First-principles data

HISS predicts that AlB2-type WB₂ has a mean density of states in a window of roughly ±0.4 eV centred on EF of 0.344 states/eV per atom. DFT-PBEsol predicts that In₄NSb₃ [Pmm2, #25] has a mean density of states in a window of roughly ±0.4 eV centred on EF of 0.199 states/eV per atom and a largest normal-mode wavenumber at the simulation cell's Brillouin-zone center of 464.8 cm^-1. rVV10 gives Ge₂Se [P2₁/m, #11] a mean density of states in a window of roughly ±0.4 eV centred on EF of 0.124 states/eV per atom and a largest normal-mode wavenumber at the simulation cell's Brillouin-zone center of 275.8 cm^-1. HSE06+D3(BJ) gives PtPdSe₄ [P-1, #2] a mean density of states in a window of roughly ±0.4 eV centred on EF of 0.230 states/eV per atom. PBEsol+SOC predicts that MgMnPt₂ [Pmmm, #47] has a mean density of states in a window of roughly ±0.4 eV centred on EF of 0.382 states/eV per atom, a largest atomic spin magnetic moment of 3.812 μ_B and a largest absolute orbital contribution to an atom's magnetic moment of 0.042 μ_B. DFT-r2SCAN gives Pt₃Al [R-3m, #166] a mean density of states in a window of roughly ±0.4 eV centred on EF of 0.571 states/eV per atom. rVV10 gives Pt₂Pd₂Te₆SeS [Cm, #8] a mean density of states in a window of roughly ±0.4 eV centred on EF of 0.474 states/eV per atom, a G_Hill of 25.97 GPa, an E_VRH of 67.73 GPa, a largest normal-mode wavenumber at the simulation cell's Brillouin-zone center of 214.7 cm^-1, a ΔH_mix relative to PtPdTe₃Se (P3m1) and PtPdTe₃S (P3m1) of 0.850 meV per atom and a Poisson's ratio (Hill) of 0.304. DFT-PBEsol gives rock-salt CdSe (remark: doubtful) a mean density of states in a window of roughly ±0.4 eV centred on EF of 0.312 states/eV per atom. HISS gives ZrScAg₂Ga₂ [C2/m, #12] a mean density of states in a window of roughly ±0.4 eV centred on EF of 0.481 states/eV per atom and a ΔH_mix relative to ScAgGa (P63/mmc) and ZrAgGa (P63/mmc) of 3.173 meV per atom. DFT-PBEsol gives NaCl-type ZrP a mean density of states in a window of roughly ±0.4 eV centred on EF of 0.453 states/eV per atom and a largest normal-mode wavenumber at the simulation cell's Brillouin-zone center of 352.9 cm^-1. DFT-HSE06 gives Ba₃Hf₃Sb₂P₄ [P-1, #2] a mean density of states in a window of roughly ±0.4 eV centred on EF of 0.143 states/eV per atom. SCAN predicts that YScC [P2/m, #10] has a mean density of states in a window of roughly ±0.4 eV centred on EF of 0.691 states/eV per atom. DFT-r2SCAN gives Hf₂ZrGa₃Al₆ [Fmmm, #69] a mean density of states in a window of roughly ±0.4 eV centred on EF of 0.288 states/eV per atom, a largest normal-mode wavenumber at the simulation cell's Brillouin-zone center of 341.1 cm^-1 and a ΔH_mix relative to HfGaAl₂ (I4/mmm) and ZrGaAl₂ (I4/mmm) of 0.184 meV per atom. DFT-PBEsol predicts that Cu3Au-type TiIr₃ has a mean density of states in a window of roughly ±0.4 eV centred on EF of 0.692 states/eV per atom, a G_Hill of 184.0 GPa, an E_VRH of 465.1 GPa, an elastic tensor component C11 of 478.1 GPa, an elastic tensor component C12 of 253.7 GPa and an elastic tensor component C44 of 256.3 GPa. DFT-HSE06 gives ScTi2Co3 [P4/mmm] a mean density of states in a window of roughly ±0.4 eV centred on EF of 0.337 states/eV per atom. BEEF-vdW gives Ta₅WCN₅ [P3m1, #156] a mean density of states in a window of roughly ±0.4 eV centred on EF of 0.233 states/eV per atom.